DFT results

Q: What does HSE06 give for matlockite-type BaIF (temperature: 300)?
A: The lattice part of the thermal conductivity parallel to c at room temperature (Boltzmann transport theory, HSE06 hybrid DFT) is 0.77 W/(m K).